Calculated properties

gaseous InCl2(hfac), name: dichloro(hexafluoroacetylacetonato)indium by G0W0@ωB97X-D3(BJ)//ωB97X-D3(BJ) (remark: not checked against measurements) => electron binding energy of occupied level 14, numbered downward from the highest with degenerate levels taken together 17.4 eV, electron binding energy of occupied level 15, numbered downward from the highest with degenerate levels taken together 17.5 eV, electron binding energy of occupied level 16, numbered downward from the highest with degenerate levels taken together 17.5 eV, electron binding energy of occupied level 17, numbered downward from the highest with degenerate levels taken together 18.0 eV, electron binding energy of occupied level 18, numbered downward from the highest with degenerate levels taken together 19.3 eV, electron binding energy of occupied level 19, numbered downward from the highest with degenerate levels taken together 19.5 eV
gaseous Sb(NMe2)3, name: tris(dimethylamido)antimony by G0W0@ωB97X-D3(BJ)//ωB97X-D3(BJ) (remark: not checked against measurements) => electron binding energy of occupied level 14, numbered downward from the highest with degenerate levels taken together 15.6 eV, electron binding energy of occupied level 15, numbered downward from the highest with degenerate levels taken together 15.7 eV, electron binding energy of occupied level 16, numbered downward from the highest with degenerate levels taken together 17.5 eV, electron binding energy of occupied level 17, numbered downward from the highest with degenerate levels taken together 19.8 eV, electron binding energy of occupied level 18, numbered downward from the highest with degenerate levels taken together 20.7 eV, electron binding energy of occupied level 19, numbered downward from the highest with degenerate levels taken together 22.6 eV